Calculated properties

Formula	System	Theory	Remark	E_b (positive if bound) vs. interstitial H 5.8 Å into amorphous InGaZnO₄, E_F at the valence band maximum of amorphous InGaZnO₄ [eV]	Binding energy versus interstitial H 5.8 Å into amorphous InGaZnO₄, positive if bound, E_F at the center of the a-InGaZnO₄ band gap [eV]	Binding energy (positive if bound) relative to interstitial H 5.8 Å into the amorphous InGaZnO₄, Fermi level at the CBM of amorphous InGaZnO₄ [eV]
C on O's site with added H near the interface of amorphous HfO2 on amorphous InGaZnO4	3.1 Å into the amorphous InGaZnO4 from interface 1	r2SCAN	one site in one model; includes a wider rearrangement of the stack; an unsure charge correction; the passivant doesn't stay bonded at the defect; its depth differs with its charge; not checked against measurements	0.06	0.06	0.06